| crystal | space group | functional | result |
|---|---|---|---|
| Cu3TeS2 | C2/m | r2SCAN meta-GGA | plasma energy 2.63 eV; rms Fermi velocity ⟨v_F²⟩^(1/2) 3.09 ×10⁵ m/s; λ × ρ$_0$ 23.8 ×10⁻¹⁶ Ω m²; ħω_p,min 2.10 eV; maximum plasma frequency 3.33 eV; figure of merit ρλ along the optimal transport axis 15.4 ×10⁻¹⁶ Ω m² |
| AgPdTe | No. 216 | r2SCAN meta-GGA | imaginary part of the dielectric constant due to interband transitions at 3 eV 12; imaginary part of the dielectric constant due to interband transitions at 5 eV 6.5 |
| Ca$_3$YIn$_4$ | No. 123 | r2SCAN meta-GGA | E$_f$ -0.6 eV per atom |
| KSr$_4$(BO$_3$)$_3$ | No. 40 | r2SCAN meta-GGA | bulk modulus K 84 GPa |